At the DFT (PBEsol) level, Cr (space group Im-3m) shows a polycrystalline Poisson's ratio ν (Hill average) of 0.299, a polycrystalline longitudinal sound velocity of 7.701 km/s, a transverse sound velocity vt of the polycrystalline aggregate of 4.126 km/s and an elastic-constant Debye temperature TD of 614.7 K. As measured, it has a Poisson's ratio of 0.21 (isotropic), a longitudinal speed of sound of 6622 m/s (bcc, polycrystal), a transverse speed of sound of 4.01 km/s and a Debye temperature of 610 K.
At the DFT (PBEsol) level, zinc blende BSb shows a polycrystalline Poisson's ratio ν (Hill average) of 0.182, a Vickers hardness (empirical model) of 12.96 GPa, a polycrystalline longitudinal sound velocity of 5.995 km/s, a transverse sound velocity vt of the polycrystalline aggregate of 3.738 km/s and an elastic-constant Debye temperature TD of 468.6 K.
At the DFT (PBEsol) level, cubic K2SiF6 (space group Fm-3m) shows a polycrystalline Poisson's ratio ν (Hill average) of 0.293, a polycrystalline longitudinal sound velocity of 3.663 km/s, a transverse sound velocity vt of the polycrystalline aggregate of 1.982 km/s and an elastic-constant Debye temperature TD of 269.4 K.
According to DFT (PBE), NaCl-type SrO (pressure: 12 GPa) has a polycrystalline Poisson's ratio ν (Hill average) of 0.283, a polycrystalline longitudinal sound velocity of 6.441 km/s, a transverse sound velocity vt of the polycrystalline aggregate of 3.541 km/s and an elastic-constant Debye temperature TD of 469.3 K. Experiment gives SrO (cubic, Fm-3m) at ambient pressure a Poisson's ratio of 0.21 (polycrystal, 293 K). Experiment gives SrO (rock salt, Fm-3m) at ambient pressure a longitudinal speed of sound of 5.77 km/s (polycrystal), a transverse speed of sound of 3.43 km/s (polycrystal) and a Debye temperature of 437.8 K (298 K, from elastic constants, Hill average of single-crystal elastic constants, ultrasonic pulse).
According to DFT (PBE), B1 RbF has a polycrystalline Poisson's ratio ν (Hill average) of 0.275, a polycrystalline longitudinal sound velocity of 3.417 km/s, a transverse sound velocity vt of the polycrystalline aggregate of 1.904 km/s and an elastic-constant Debye temperature TD of 219.9 K. In experiments on it, the Poisson's ratio is 0.303 (rock salt, single crystal, 300 K, Hill average from single-crystal constants, ultrasonic pulse), the longitudinal speed of sound is 3.42 km/s (rock salt, polycrystal), the transverse speed of sound is 1.828 km/s (rock salt, 295 K, Hill average of single-crystal constants, ultrasonic pulse) and the Debye temperature is 228 K.
At the DFT (PBEsol) level, ZnSiN2 (space group P3m1) (+2% equibiaxial strain in (10-10)) shows a polycrystalline Poisson's ratio ν (Hill average) of 0.252, a polycrystalline longitudinal sound velocity of 7.736 km/s, a transverse sound velocity vt of the polycrystalline aggregate of 4.456 km/s and an elastic-constant Debye temperature TD of 668.4 K.
At the DFT (PBEsol) level, CdTe (-0.5% equibiaxial strain in (110)) shows a polycrystalline Poisson's ratio ν (Hill average) of 0.352, a polycrystalline longitudinal sound velocity of 3.247 km/s, a transverse sound velocity vt of the polycrystalline aggregate of 1.550 km/s and an elastic-constant Debye temperature TD of 159.9 K. Experimentally, unstrained CdTe (F-43m) has a Poisson's ratio of 0.4. Experimentally, unstrained CdTe (cubic, F-43m) has a Debye temperature of 160 K. Experimentally, unstrained CdTe (zincblende, F-43m) has a longitudinal speed of sound of 3.4 km/s (300 K) and a transverse speed of sound of 1.7 km/s (300 K).
At the DFT (PBEsol) level, antifluorite Li2Te (space group Fm-3m) (pressure: 1.5 GPa) shows a polycrystalline Poisson's ratio ν (Hill average) of 0.249, a polycrystalline longitudinal sound velocity of 4.017 km/s, a transverse sound velocity vt of the polycrystalline aggregate of 2.322 km/s and an elastic-constant Debye temperature TD of 277.1 K.